Simulation summary

compound  space group  case  functional  remark  isotropic ²⁷Al hyperfine coupling a [MHz]  axial ²⁷Al hyperfine coupling b (A∥ = a + 2b) [MHz]
wurtzite AlN  P63mc  Pd on Al's site, charge 0, spin 3/2, about C3v symmetry, nucleus: Al with 4 N at 1.86 to 1.90 Å, 3.14 Å from the atom with the most spin, mean of 6 alike  DD-PBE0 on HSE06 geometries  the isotropic part lacks core polarization  -1.08  0.42
alpha-alumina  -  S_{O}, charge +1, spin 1/2, about C2 symmetry, nucleus: Al with 5 O at 1.77 to 2.06 Å and 1 S at 2.13 Å, 2.13 Å from the atom with the most spin, mean of 2 alike  DD-PBE0 on HSE06 geometries  this charge is never the stable one; the isotropic part lacks core polarization  -15.1  0.25